Q: What does PBEsol on HSE06 geometries give for the chlorine–sulfur complex (Cl_i–S_Si) in diamond cubic Si [Fd-3m] (charge 0, spin 1/2, about Cs symmetry, nucleus: Si with 4 Si at 2.35 to 2.36 Å, 3.4 Å from the atom with the most spin)?
A: The net spin on the atom (in its Voronoi cell) is 0.024 electrons.